First-principles data

We ran r2SCAN+SOC on a neutral Zn(Ga) center in Ir2ZnGa (P4/mmm) (32-atom simulation cell) and found that its average DOS within approximately ±0.4 eV of the Fermi level is 0.346 states/eV per atom.
When Hf2TiN3 (P2_1/m) is calculated with DFT-PBEsol, the mean atomic volume is 11 Å³ per atom.
We ran RPA@r2SCAN on VWRh4 (P2/m) and found that its ΔH_mix relative to WRh2 (I4/mmm) and VRh2 (I4/mmm) is -8.912 meV/atom.
When an In(Sn) center (5-fold site) in SrRh2Sn2 (Cmme) (1 of 12 replaced) is calculated with DFT-PBEsol, the energy of substitution is 0.6 eV.
We ran HSE12s on a Ge(Ga) center in a sheet of GaAlSe3 (1 of 6 replaced) and found that its computed largest gap near EF is 0.988 eV, its computed HOMO-LUMO energy gap ΔEHL is 0.864 eV, its total spin magnetic moment of the cell is 1 μB and its largest single-site spin moment (m_max) is 0.222 μB.
We ran r2SCAN+rVV10 on the (110) face of TiPdNiSn (F-43m) (film thickness 8.8 Å) and found that its electron work function is 4.5 eV.
We ran DFT-r2SCAN on a P(B) center (7-fold site) in α-boron (R-3m) (1 of 48 replaced) and found that its computed largest gap near EF is 1.047 eV and its computed HOMO-LUMO energy gap ΔEHL is 1.047 eV. In the lab, undoped B (phase not stated) shows a band gap of 1.55 eV (298 K).
We ran MACE-MPA-0 (machine-learned potential) on vanadium incorporated on the Ag sublattice in wurtz-stannite Ag2CdGeS4 (1 of 8 replaced) and found that its energy of substitution is 0.0 eV.
When InB4P5 (Imm2) is calculated with r2SCAN+SOC, the average DOS within approximately ±0.4 eV of the Fermi level is 0.052 states/eV per atom.
We ran DFT-HSE06 on the (100) face of Ag5Cu3 (I4mm) (film thickness 5.9 Å) and found that its computed band-gap energy is 0.0 eV.
We ran r2SCAN+rVV10 on TiW4 (I4/m) and found that its average DOS within approximately ±0.2 eV of the Fermi level is 0.550 states/eV per atom.
We ran SG4 on a neutral Au(Sn) center (site 3 of 4) in Au7CuSn8 (P-3m1) (48-site supercell, all Δμ = 0 relative to the elemental phases) (remark: doubtful: it includes the strain energy of another functional's geometry) and found that its E_form is 0.8 eV.
We ran PBEsol+D3 on the (010) face of ordered Mg0.5Zn0.5Se (Pmc2_1) (film thickness 21.3 Å) and found that its E_vac − E_CBM is 3.9 eV.
We ran DFT (LDA) on Cd substituting for Ag in SrPd4Ag (F-43m) (25% Cd) and found that its average DOS within approximately ±0.4 eV of the Fermi level is 0.635 states/eV per atom.
When W3Fe4Ga (Pmmm) is calculated with PET-OMat-S (machine-learned potential), the mean atomic volume is 13 Å³ per atom.
When the (10-10) face of Ag2CrO2 (P-3m1) (film thickness 5.0 Å) is calculated with DFT-PBEsol, the average DOS within approximately ±0.2 eV of the Fermi level is 0.264 states/eV per atom, the spin polarisation of the electronic states near the Fermi level is 70.61 % and the largest single-site spin moment (m_max) is 2.151 μB.
When the (11-20) face of Ti4ZnGeC2 (P-6m2) (film thickness 7.6 Å) is calculated with DFT-r2SCAN, the average nearest-neighbor distance is 2.170 Å, the slab thickness between the outermost nuclei is 6.027 Å and the minimum interatomic distance is 1.976 Å.
We ran DFT-HSE06 on the (001) face of Ni2PtF8 (C2/m) (film thickness 4.2 Å) (remark: not the ground state) and found that its ionisation energy is 9.0 eV.
When ordered AgIn0.5Ga0.5Se0.5Te1.5 (P1) is calculated with AM05, the mean atomic volume is 31 Å³ per atom.
We ran DFT-HSE06 on the (100) face of VNi2Ga (I4/mmm) (film thickness 3.9 Å) (remark: doubtful: it includes the strain energy of another functional's geometry) and found that its surface energy per unit area is 2.0 J/m2.
We ran DFT-HSE06 on Y substituting for Ca in CaB2H8 (P42/m) (1 in 4) and found that its energy of substitution is 1.3 eV.
We ran DFT-r2SCAN on Sr2PdGa3 (P-6m2) and found that its mean atomic volume is 25 Å³ per atom.
We ran DFT-HSE06 on KTl2AgH4 (Imm2) and found that its computed band-gap energy is 1.2 eV.
We ran DFT-PBEsol on TlCuHfS3 (Cmcm) and found that its computed largest gap near EF is 0.692 eV and its computed HOMO-LUMO energy gap ΔEHL is 0.692 eV.